Calculated properties

An Al atom (in C4H10AlO; bonded to O and C, and to 3 O of the surface) of reacted AlMe2(OiPr) (split into C4H10AlO (on Al and O) and CH3 (on Al)) on bare α-Al2O3(0001) (coverage 0.73 per nm²) was studied in r2SCAN ΔSCF on r2SCAN+rVV10 geometries (remark: its lab check passed, but had no case like this; its calibration, in a metal, may not carry over; other products may be lower), where its BE(Al 2p3/2) relative to E_vac of the surface prior to adsorption (single-line experimental calibration) equals 80.01 eV.

Within PBEsol ΔSCF on r2SCAN+rVV10 geometries, a surface Al atom (bonded to 3 N, and to Cl of the adsorbate; 0.1 Å below the adsorbate-free surface's top heavy atom) beside reacted SiCl4 (split into Cl3Si (on Al and N) and Cl (on Al)) on bare AlN(10-10) (coverage 1.08 per nm²) (remark: its lab check passed, but had no case like this; its calibration, in a metal, may not carry over; other products may be lower) is found to have a BE(Al 2p3/2) relative to E_vac of the surface prior to adsorption (single-line experimental calibration) of 77.89 eV.